crystal, space group, method, computed band gap [eV]
CoHf2Zr, P4/mmm, r²SCAN, 0.00